DFT results

We ran DFT (r2SCAN) on monoclinic palladium diselenide and found that its average frequency weighted by the Pd partial VDOS is 145 cm^-1 and its average frequency weighted by the Se partial VDOS is 156 cm^-1.

We ran DFT (r2SCAN) on BaCa(BO3)F in Cm and found that its dominant Raman mode frequency is 189 cm^-1, its % of total integrated Raman intensity in the dominant peak is 14, its Raman efficiency (strongest line) is 14 ×10⁻⁹ per cm per sr, its total Raman scattering efficiency is 100 ×10⁻⁹ per cm per sr and its orientationally averaged clamped-ion permittivity is 2.81.

When triclinic C₆H₁₂MnN₈O₄ in P1̄ is calculated with r²SCAN+rVV10, the average frequency weighted by the Mn partial VDOS is 191 cm^-1, the average frequency weighted by the C partial VDOS is 845 cm^-1, the average frequency weighted by the O partial VDOS is 429 cm^-1, the average frequency weighted by the N partial VDOS is 685 cm^-1 and the average frequency weighted by the H partial VDOS is 1639 cm^-1.

When tetragonal BaCdAsF in P4/nmm (at 300 kelvin) is calculated with DFT (r2SCAN), the lattice contribution to the thermal conductivity along a within one grain of size 100 nm is 2.5 W/m·K, the lattice thermal conductivity along the b axis within a single 100 nm grain is 2.5 W/m·K and the κ_L along c in a single 100 nm grain is 1.3 W/m·K.

When cubic Th₃As₄ in I4̄3d is calculated with r²SCAN+rVV10, the phonon cutoff frequency is 202 cm^-1, the frequency of the uppermost LO branch as q → 0 is 202 cm^-1, the arithmetic mean of the phonon frequencies is 131 cm^-1, the Θ_D from the first moment of the phonon DOS is 252 K, the width of the largest phonon bandgap is 15 cm^-1 and the zero-point vibrational energy is 24.4 meV per atom.

When triclinic GeV₂O₆ in P1̄ is calculated with r²SCAN+U and HSE06, the maximum polar-mode LO frequency ω_LO is 888 cm^-1.

We ran r²SCAN+rVV10 on rhombohedral CdInSbTe in R3m (at 300 kelvin) and found that its lattice thermal conductivity along the a axis is 5.4 W/m·K, its b-direction phonon thermal conductivity k_ph is 5.4 W/m·K and its lattice thermal conductivity κ_l in the c direction is 5.2 W/m·K.

We ran DFT (r2SCAN) on Tl2B12H12 in Fm-3 and found that its strongest IR peak position is 2535 cm^-1, its intensity of the strongest IR band is 4530 km/mol, its total intensity of the IR-active modes is 5850 km/mol and its maximum polar-mode LO frequency ω_LO is 2551 cm^-1.

When holes in gamma-Si3N4 in Fd-3m is calculated with HSE06 with spin–orbit coupling, the Seebeck coefficient S at T = 600 K and doping concentration 1e+18 cm⁻³ is 794 uV/K, the Seebeck coefficient S at T = 600 K and doping concentration 1e+19 cm⁻³ is 595 uV/K, the Seebeck coefficient S at T = 600 K and doping concentration 1e+20 cm⁻³ is 397 uV/K and the Seebeck coefficient S at T = 600 K and doping concentration 1e+21 cm⁻³ is 202 uV/K.

When schafarzikite-type MgSb₂O₄ (at 600 kelvin) is calculated with DFT (r2SCAN), the lattice thermal conductivity along the a axis is 1.9 W/m·K, the b-direction phonon thermal conductivity k_ph is 1.9 W/m·K and the lattice thermal conductivity κ_l in the c direction is 2.8 W/m·K.

We ran DFT (r2SCAN) on Cd₃Al₂Si₃O₁₂ garnet and found that its Cd RMS displacement per axis at 298 K is 0.075 Å, its Al RMS displacement per axis at 298 K is 0.061 Å, its Si RMS displacement per axis at 298 K is 0.055 Å and its O RMS displacement per axis at 298 K is 0.069 Å.

We ran r²SCAN+U on triclinic BaMoF₆ in P1̄ and found that its average self-force constant of Ba is 79 N/m, its average self-force constant of Mo is 598 N/m and its average self-force constant of F is 125 N/m.